{"compound": "amorphous In-Ga oxide (In:Ga = 3:1)", "system": "O atom (bonded to 2 In and 1 Ga; 2.86 Å from the defect) at an O vacancy holding one H (charge +1; as H on metal; the missing O was bonded to 1 In and 2 Ga; nearest metals Ga at 2.1 Å, In at 2.3 Å, Ga at 2.7 Å, Ga at 3.3 Å and In at 3.5 Å)", "method": "r2SCAN", "remark": "not checked against measurements; a learned potential made the glass; without the cell's charged background, about 0.2 eV higher per unit of positive charge; with the core hole its sign may differ", "initial-state oxygen 1s core-electron binding energy minus its mean value in the film without defects [eV]": 0.45, "initial-state O 1s core-level binding energy shift relative to the same atom in the defect-free structure [eV]": -0.05}
{"compound": "Cu_Si in WSi2(112) (tetragonal phase, Si termination, depth 2.5 Å)", "method": "BEEF-vdW on rescaled rev-vdW-DF2 geometries", "remark": "the same calculation in rev-vdW-DF2 missed its lab check on pure metals", "substitution energy of Cu for Si relative to bulk Cu and bulk Si [eV]": 1.31, "solute segregation energy (zero at the corresponding site 4.4 Å deep, negative where this site is more stable) [eV]": -0.29}
{"compound": "zinc-blende GaAs", "space_group": "F-43m, #216", "system": "As-on-Ga antisite (As_Ga), charge +1, spin 1/2, about Td symmetry, nucleus: Ga with 4 As at 2.45 to 2.46 Å, 6.18 Å from the atom with the most spin, mean of 12 alike", "method": "r2SCAN on HSE06 geometries", "spin-up minus spin-down electron count in the atom's Voronoi cell [electrons]": 0.000}
{"compound": "a-In–Ga–Zn–O with cation ratio In:Ga:Zn = 5:1:6", "system": "Zn atom (bonded to 3 O; to 5 O without the defect; 3.32 Å from the defect) at interstitial H (charge -1; as a hydroxyl; nearest metals Zn at 2.3 Å, Zn at 2.3 Å, Zn at 2.5 Å, In at 2.6 Å and Ga at 2.7 Å)", "method": "r2SCAN", "remark": "not checked against measurements; a learned potential made the glass; it may ionize in a larger cell; metals trap two of the electrons, and in HSE06 such forms are almost never as stable as charge +1; includes a lasting rearrangement of the glass; without the cell's charged background, about 0.2 eV higher per unit of positive charge; with the core hole its sign may differ", "initial-state zinc 1s core-electron binding energy minus its mean value in the film without defects [eV]": 0.70, "initial-state Zn 1s core-level binding energy shift relative to the same atom in the defect-free structure [eV]": 0.48}
{"compound": "rutile GeO2", "space_group": "P42/mnm, #136", "system": "interstitial P atom (P_i), lowest-energy state along the hop path", "method": "r2SCAN", "remark": "not checked against measurements", "lowest principal value of the defect elastic dipole, q = +3, Fermi energy at the valence-band maximum (expansion positive) [eV]": 29.9, "intermediate principal value of the elastic dipole tensor (positive = expansive) for charge state +3, Fermi level at the VBM [eV]": 31.0, "largest elastic dipole eigenvalue at charge +3, Fermi energy at the valence-band maximum (positive if the lattice expands) [eV]": 35.5}
{"compound": "Si(001) 2x1 (rest of the surface covered with H)", "system": "reaction Si2Cl6(g) → Si2Cl5* + Cl* (dissociative adsorption) at the two atoms of one dimer (bare Si and bare Si), computational cell spanning 2.36 nm^2", "method": "RPBE//r2SCAN+rVV10", "remark": "r2SCAN+rVV10 missed its lab check on barriers", "forward barrier from the adsorbed state [eV]": 0.62, "ΔE‡ relative to separated reactants [eV]": 1.13, "reverse activation energy [eV]": 2.50, "overall E_a (max. rise from any state to a later state) [eV]": 1.13}
{"compound": "non-crystalline InGaZnO4 formed by cooling at 270 kelvin per picosecond", "system": "O atom (bonded to 1 In and 2 Ga; 2.74 Å from the defect) at an O vacancy holding two H (charge 0; as two H on metals; the missing O was bonded to 2 In, 1 Ga and 1 Zn; nearest metals Ga at 1.8 Å, In at 2.2 Å, In at 2.3 Å, Zn at 2.3 Å and In at 3.6 Å)", "method": "r2SCAN", "remark": "such values missed their lab check; a learned potential made the glass", "¹⁷O quadrupolar coupling constant C_Q [MHz]": 4.47, "η (EFG)": 0.48}
{"compound": "OH⁻-induced splitting of Si(OH)2F-OSiH3 (SiO2 model cluster) at its Si–O bond under aqueous conditions", "system": "no further explicit waters, etchant at 1 mol/L, associative path", "method": "ωB97M-V/SMD//B3LYP-D4", "remark": "this method missed its lab check; with so few waters the separated reactants lie too high, so the etchant seems too reactive", "gas-phase electronic contribution to the activation free energy at 25 °C [kJ mol⁻¹]": 18.5, "continuum solvation contribution to ΔG‡ at 25 °C [kJ mol⁻¹]": 32.7, "ΔZPVE term in ΔG‡ (25 °C) [kJ mol⁻¹]": -1.5, "thermal enthalpy contribution to the Gibbs free energy of activation at 25 °C [kJ mol⁻¹]": -3.1, "entropy correction (-TΔS) to the Gibbs activation energy at 25 °C [kJ mol⁻¹]": 6.8}
{"compound": "gas-phase dissociative ionization e⁻ + Zr(OMe)3 → Zr(OMe)2 + OCH3⁺ (rearranged) + 2 e⁻", "method": "ωB97M-V//ωB97X-D3(BJ)", "remark": "not checked against measurements; a ground state's spin is unsure; spin-contaminated", "minimum energy thermochemically required for the reaction at 0 K [eV]": 12.26}
{"compound": "α-cristobalite SiO2(101) with 4.9 single silanols per nm²", "system": "band of the O-H stretch of hydrogen-bonded OH bonded to Si (2 modes per cell) at the reacting site before the step Hf-O-H* + SiCl4 → Hf-O-SiCl3* + HCl (earlier: HfCl4 binds at O-H and loses Cl as HCl, then H2O replaces the grafted group's Cl with OH, releasing HCl (three times)), 1.6 nm² cell", "method": "rev-vdW-DF2", "remark": "not checked against measurements", "absolute IR intensity A per cell (E-field perpendicular to the surface) [km/mol]": 440}
{"compound": "In/Sb co-substituted anatase TiO2 with 2 In and 2 Sb on the Ti sublattice per 8 f.u.", "system": "lowest-energy configuration found, zero stress, space group P2221, axes of the ideal anatase cell with a ≤ b", "method": "PBEsol on r2SCAN+rVV10 geometries", "remark": "not checked against measurements", "average a-axis dynamical effective charge of antimony [e]": 5.83, "mean antimony dynamical effective charge along the b axis [e]": 5.83, "mean antimony Born dynamical charge along c [e]": 4.84, "average a-axis dynamical effective charge of oxygen [e]": -2.53, "mean oxygen dynamical effective charge along the b axis [e]": -2.53, "mean oxygen Born dynamical charge along c [e]": -2.36}
{"compound": "ScAl", "space_group": "Pm-3m, #221", "system": "jump of one matrix aluminum atom into an adjacent vacant aluminum site, jump distance 3.37 Å, fractional displacement (1, 0, 0)", "method": "r2SCAN + a wind-force scattering model", "remark": "this method missed its lab check; the scattering model may not suit this case; may depend on the cell's size; the crystal distorts easily, so it may depend on the cell; its sign is often wrong in transition metals", "wind effective valence times resistivity, K, with the current parallel to the atomic jump (negative sign for a wind force along the electron flow) [μΩ cm]": 149}
{"compound": "Mo3Si", "space_group": "Pm-3n, #223", "system": "randomly distributed substitutional Mo on Si sites, 6.2 defects per 100 lattice sites, i.e. 25% of the Si sublattice", "method": "r2SCAN on PBEsol geometries", "density of states at the Fermi level [states/(eV atom)]": 0.56}
{"compound": "first intermediate in the aqueous cleavage of the Si-O bond of SiF3-OB(OH)3⁻ (a cluster model of borosilicate glass) by OH⁻", "system": "3 further explicit waters, etchant at 1 mol/L, associative path; at this point: adduct", "method": "B3LYP-D4/C-PCM", "remark": "continuum solvation is poor at so high a charge", "Si–O distance to the leaving group [Å]": 1.626}
{"compound": "Cu(111) with an adatom", "system": "reaction Cu* + 2 HCl(g) + TMEDA(g) → CuCl2(TMEDA)(g) + H2(g) (TMEDA = tetramethylethylenediamine) at the added Cu atom (originally bonded to 3 Cu), 1.37 nm² cell", "method": "r2SCAN+rVV10", "remark": "not checked against measurements", "ΔE_rxn per atom removed (overall reaction) [eV]": -1.49}
{"compound": "the gas-phase abstraction AlH(CH3)2 + O → Al(CH3)2 + OH", "method": "ωB97M-V//ωB97X-D3(BJ)", "298 K reaction enthalpy [kJ mol⁻¹]": -66.3, "ΔG_r at 1 bar and 100 °C [kJ mol⁻¹]": -72.5, "ΔG_r at 1 bar and 200 °C [kJ mol⁻¹]": -74.3, "ΔG_r at 1 bar and 300 °C [kJ mol⁻¹]": -76.0, "ΔG_r at 1 bar and 400 °C [kJ mol⁻¹]": -77.6}
{"compound": "gaseous NiF⁺", "system": "triplet, cation of: nickel monofluoride", "method": "PBE0-D3(BJ)//ωB97X-D3(BJ)", "remark": "the singlet is spin-contaminated, so the true gap is probably about twice this", "singlet–triplet electronic energy gap (E_S − E_T) [eV]": 0.55}
{"compound": "NiAl(110), terrace coverage 6.5 Cl/nm²", "system": "etch step *NiCl + *Cl → NiCl2(g) (the Ni is an adatom, and takes Cl from the terrace), in-plane supercell area: 0.92 nm2", "method": "RPBE//r2SCAN+rVV10", "remark": "not checked against measurements; the open-shell product is less sure", "ΔE to the separated products [eV]": 1.48}
{"compound": "gaseous CoMe2", "system": "name: dimethylcobalt", "method": "ωB97M-V//ωB97X-D3(BJ)", "remark": "spin-contaminated; not a one-electron transition, so may not be a spectrum's first strong band", "E(cation//cation) − E(cation//neutral) [eV]": -1.09}
{"compound": "amorphous InGaZnO4 capped with amorphous HfO2", "system": "In atom (bonded to 6 O at 2.05 to 2.38 Å; 5.5 Å into the amorphous InGaZnO4 from the interface) in a stack", "method": "r2SCAN ΔSCF on HSE06 geometries", "remark": "atoms' shifts narrowly missed their lab check; one small model of the interface", "In 3d chemical shift from the average binding energy in the bulk-like region of the amorphous InGaZnO4 [eV]": -0.02}
{"compound": "gas-phase dissociative ionization e⁻ + GeMe3(iPr) → GeMe3⁺ + iPr + 2 e⁻", "method": "ωB97M-V//ωB97X-D3(BJ)", "remark": "not checked against measurements", "minimum energy thermochemically required for the reaction at 0 K [eV]": 9.37}
{"compound": "Zn in place of one Al atom 1.1 Å below the Al-terminated Al3Ti(110) surface", "method": "BEEF-vdW on rescaled rev-vdW-DF2 geometries", "remark": "the same calculation in rev-vdW-DF2 missed its lab check on pure metals", "substitution energy of Zn for Al relative to bulk Zn and bulk Al [eV]": 0.54, "solute segregation energy (zero at the corresponding site 4.0 Å deep, negative where this site is more stable) [eV]": -0.05}
{"compound": "polar tetragonal (P4mm) KNbO3(001) slab between the (001) faces of two short-circuited silver electrodes", "system": "16 cation planes thick, ending in NbO2 below and KO above, fcc Ag strained to fit the film, abrupt single-domain model, polarized toward the top interface", "method": "r2SCAN+rVV10", "remark": "the same calculation in HSE06 missed its lab check; sensitive to the k-mesh; carriers spilled into the film in r2SCAN+rVV10, so barriers and fields reflect a pinned band edge, not the interface", "n-type Schottky barrier with polarisation pointing away from the interface [eV]": -0.60, "conduction-band offset from the electrode Fermi level (P toward the interface) [eV]": 0.67, "E_F − E_V at the interface that the polarisation points away from [eV]": 2.59, "hole SBH at the interface on the head side of the polarization vector [eV]": 1.32}
{"compound": "bare Rh(111)", "system": "etch step SF6(g) → 3 F (each on 1 Rh) + SF3 (near the surface, with no covalent bond to it), where the SF3 is held as a cation (SF6 breaking its S-F bond), 0.99 nm² cell", "method": "RPBE//r2SCAN+rVV10", "remark": "not checked against measurements; its electronic state is in doubt; r2SCAN+rVV10's magnetism here may be an artefact", "activation energy E_a, referenced to the adsorbed state [eV]": 0.60, "energy of the transition state relative to the isolated reactants [eV]": 0.83, "reverse activation energy [eV]": 1.77, "overall activation barrier (maximum energy increase from any state to a subsequent one) [eV]": 0.83}
{"compound": "O vacancy near the amorphous HfO2/amorphous Al2O3 interface", "system": "distance from interface 1 into the amorphous Al2O3: 0.1 Å", "method": "HSE06", "remark": "one site in one model; shallow levels aren't counted; probably a metastable form; a lower structure may be missing", "equilibrium charge state for E_F = E_VBM of a-HfO2 [e]": 2}
{"compound": "gaseous ZrCp2(OtBu)2", "method": "PBE0-D3(BJ)", "dipole moment [D]": 0.34, "E(HOMO) [eV]": -6.09, "calculated frontier orbital energy gap [eV]": 5.81, "E_ZPE [kJ mol⁻¹]": 1101.4, "S⦵(298 K) [J/(mol K)]": 681, "harmonic vibrational frequency of the most intense IR band [1/cm]": 1061}
{"compound": "HF-assisted water attack on SiH(SiH3)2–Br (molecular model of halogen-etched silicon) with Si–Br bond rupture in aqueous solution", "system": "associative pathway, 3 additional explicit waters, etchant concentration 1 mol/L", "method": "r2SCAN-D4/SMD//B3LYP-D4", "remark": "this method missed its lab check; rough, as its top isn't a saddle", "Gibbs free energy barrier at 25 °C (largest rise from the reactants or any preceding minimum) [kJ mol⁻¹]": 32.3, "log10 of the pseudo-first-order Eyring rate constant per bond in s⁻¹ at 25 °C and 1 mol/L etchant": 7.1}
{"compound": "single In atom on unsupported 1H-phase MoSe2 monolayer with a Mo vacancy and three of the Se atoms bonded to it also missing, cut from the upper face", "system": "relaxed adsorption configuration, approached from below", "method": "r2SCAN+rVV10", "electrons lost by In according to Bader charge analysis [e]": 0.50, "Hirshfeld moment on In [Bohr magnetons]": 0.07, "net magnetic moment (spin) [Bohr magnetons]": 1, "shortest In–Mo distance d_min [Å]": 3.31}
{"compound": "wurtzite ZnO with Be on 25% of the cation sites", "system": "(0001) film at +3% biaxial strain, one quasi-random Zn36Be12O48 cell", "method": "r2SCAN+rVV10", "mean Z*_⊥(Zn), perpendicular to c [e]": 2.07, "mean Z*_33 of Zn (3 ∥ c) [e]": 2.13, "mean Z*_⊥(Be), perpendicular to c [e]": 1.97, "mean Z*_33 of Be (3 ∥ c) [e]": 1.94, "mean Z*_⊥(O), perpendicular to c [e]": -2.04, "mean Z*_33 of O (3 ∥ c) [e]": -2.08}
{"compound": "clean AlN(10-10)", "system": "band of the N-H stretch of weakly hydrogen-bonded NH2 bonded to Al and N (one mode per cell) at the reacting site after the step N2H4(g) → N2H3* + H* (at two bonded surface atoms (bare Al and bare N)), slab model with a cell area of 1.2 nm²", "method": "PBEsol", "remark": "the product may have lower forms", "mean bond distance of the stretching bonds [Å]": 1.052}
{"compound": "4H-SiC", "space_group": "P63mc", "system": "vacancy of Si next to a vacancy of Si, on the hexagonal site of Si and the hexagonal site of Si, net spin 6 μB at charge -2 and 5 μB at charge -3, in a metastable form at charge -2", "method": "HISS", "remark": "the same atoms are lower as another defect; the spin is unsure; the pair isn't bound at some charges; such values missed their lab check", "reorganisation energy λ for q = -2, starting at the q = -3 equilibrium geometry [eV]": 0.35, "Huang–Rhys factor for lattice relaxation after the charge-state change -3 → -2, evaluated in charge state -2": 5.8, "effective vibrational quantum ħΩ at charge -2 along the generalized coordinate Q between charge states -2 and -3 [meV]": 50, "reorganisation energy λ for q = -3, starting at the q = -2 equilibrium geometry [eV]": 0.35, "Huang–Rhys factor for lattice relaxation after the charge-state change -2 → -3, evaluated in charge state -3": 5.7, "effective vibrational quantum ħΩ at charge -3 along the generalized coordinate Q between charge states -2 and -3 [meV]": 52}
{"compound": "gaseous Me2S", "system": "name: dimethyl sulfide", "method": "B2GP-PLYP-D3(BJ)//ωB97X-D3(BJ)", "vertical ionization potential [eV]": 8.62, "adiabatic ionization energy [eV]": 8.52}